HSE06 on r²SCAN+rVV10 geometries gives wurtzite Al0.75Sc0.25N with Mg on 2.08% of the cation sites and Zr on 2.08% of the cation sites (stress-free, one quasi-random Al34Sc12ZrMgN48 cell, lowest unconstrained path found for polarization reversal in 48 formula units) a calculated band gap (at the transition state) of 4.01 eV.
HISS gives a substitutional Pd impurity at the Ga site (Pd_Ga) in CuAu-I ordered InGaAs2 (P-4m2) (net spin 0 μB at charge +1 and 1 μB at charge 0) (remark: such values missed their lab check) an emission width at 0 K (electron capture at charge +1) of 0.09 eV.